Calculated properties

When S diffusion along the Rh(111)/N-terminated TiN(111) coincidence interface (lattices matched 16:13 by surface cells, in-plane rotation 13.9°, TiN lattice strained to fit by -0.4% and -0.4%) is calculated with r2SCAN meta-GGA (remark: this method missed its lab check; an idealized interface), the vacancy-mediated migration barrier of substitutional S on Rh sites along [-101], as an S–vacancy pair is 1.33 eV and the vacancy-mediated migration barrier of substitutional S on Rh sites along [1-21], as an S–vacancy pair is 1.33 eV.

When layered hexagonal (held flat) AlN with Mg on 16.7% of the cation sites and Zr on 16.7% of the cation sites (clamped to the wurtzite phase's (0001) plane at -1% biaxial strain, one quasi-random Al32Mg8Zr8N48 cell) is calculated with r2SCAN+rVV10, the N effective coordination number is 3.4 and the average first-shell bond length of N is 1.871 angstrom.